Simulation summary

[DFT-r2SCAN] triclinic NaNdTi₂O₆ [P1̄] (remark: without LO-TO splitting): ω_max(Γ) = 871 cm^-1
[DFT-r2SCAN] Rb4WO5 [C2] (remark: without LO-TO splitting): ω_max(Γ) = 826 cm^-1
[DFT-HSE06] orthorhombic CsSbO(OH)₄ [I222] (remark: without LO-TO splitting): ω_max(Γ) = 3556 cm^-1
[r2SCAN+rVV10] cubic Sr₂ScSbO₆ [Fm3̄m] (remark: without LO-TO splitting): ω_max(Γ) = 834 cm^-1
[DFT-r2SCAN] MgSc₂S₄ thiospinel (remark: without LO-TO splitting): ω_max(Γ) = 363 cm^-1
[DFT-HSE06] rhombohedral BiAlO₃ (remark: without LO-TO splitting): ω_max(Γ) = 755 cm^-1
[DFT-PBEsol] Be7SiN6 [Pmn21] (remark: without LO-TO splitting): ω_max(Γ) = 1088 cm^-1
[DFT-r2SCAN] Tl2CdSnSe4 [I-42m] (remark: without LO-TO splitting): ω_max(Γ) = 239 cm^-1
[DFT-r2SCAN] orthorhombic RbNaSiO₃ [Cmce] (remark: without LO-TO splitting): ω_max(Γ) = 1082 cm^-1
[r2SCAN+rVV10] orthorhombic Rb₂PtP₂ [Cmcm] (remark: without LO-TO splitting): ω_max(Γ) = 505 cm^-1
[DFT-r2SCAN] PbHfF6 [Cmme] (remark: without LO-TO splitting): ω_max(Γ) = 571 cm^-1
[r2SCAN+rVV10] LiAlO2 [P4/nmm] (remark: without LO-TO splitting): ω_max(Γ) = 942 cm^-1
[DFT-r2SCAN] orthorhombic Y₂WO₆ [P2₁2₁2₁] (remark: without LO-TO splitting): ω_max(Γ) = 837 cm^-1
[DFT-r2SCAN] monoclinic Cs₂Sr₂W₃O₁₂ [C2] (remark: without LO-TO splitting): ω_max(Γ) = 947 cm^-1
[DFT-r2SCAN] Ca2Pb7F18 [P42/mnm] (remark: without LO-TO splitting): ω_max(Γ) = 358 cm^-1
[DFT-r2SCAN] tetragonal NaAlS₂ [I4/mcm] (remark: without LO-TO splitting): ω_max(Γ) = 500 cm^-1